When BaSrSe2O8 [No. 164] is calculated with GGA-PBEsol, the computed band gap is 3.83 eV.